α-gallia, interstitial Ni, charge state +2, 2 unpaired electrons
functional: HSE06 hybrid DFT
on-site force constant of Ni along the softest direction: 18.0 eV/Å²
middle eigenvalue of the on-site force-constant matrix of Ni: 18.0 eV/Å²
on-site spring constant k_max of nickel in the direction of greatest stiffness: 25.4 eV/Å²